Simulation summary

## YZn2Si2 (C2/m)
r²SCAN results
heat of formation: -0.37 eV per atom